Computed values

Sr4SbAsO (I4mm) by diffusion Monte Carlo on cohesion (with LDA's fixed nodes, against r2SCAN+rVV10) => diffusion Monte Carlo correction to the cohesive energy -0.32 eV per atom
ordered MgTe0.8Se0.2 (P3m1) by diffusion Monte Carlo on cohesion (with LDA's fixed nodes, against r2SCAN+rVV10) => diffusion Monte Carlo correction to the cohesive energy -0.10 eV per atom
CsSbSe2 (P2_1/c) by diffusion Monte Carlo on cohesion (with LDA's fixed nodes, against r2SCAN) => diffusion Monte Carlo correction to the cohesive energy 0.03 eV per atom
Sr2Ca2As2O (I4/mmm) by diffusion Monte Carlo on cohesion (with LDA's fixed nodes, against r2SCAN+rVV10) => diffusion Monte Carlo correction to the cohesive energy -0.29 eV per atom
Ca3ZrSi2O9 (P2_1/c) by diffusion Monte Carlo on cohesion (with LDA's fixed nodes, against r2SCAN) => diffusion Monte Carlo correction to the cohesive energy -0.05 eV per atom
zinc-blende CdS by diffusion Monte Carlo on cohesion (with LDA's fixed nodes, against r2SCAN) => diffusion Monte Carlo correction to the cohesive energy -0.03 eV per atom
pekovite (SrSi2B2O8) by diffusion Monte Carlo on cohesion (with LDA's fixed nodes, against r2SCAN) => diffusion Monte Carlo correction to the cohesive energy -0.03 eV per atom
beta-Zr2N2S by diffusion Monte Carlo on cohesion (with LDA's fixed nodes, against r2SCAN) => diffusion Monte Carlo correction to the cohesive energy 0.17 eV per atom
Y3ONS2 (C2/m) by diffusion Monte Carlo on cohesion (with LDA's fixed nodes, against r2SCAN) => diffusion Monte Carlo correction to the cohesive energy 0.11 eV per atom
Sr2NBr (R-3m) by diffusion Monte Carlo on cohesion (with LDA's fixed nodes, against r2SCAN) => diffusion Monte Carlo correction to the cohesive energy -0.04 eV per atom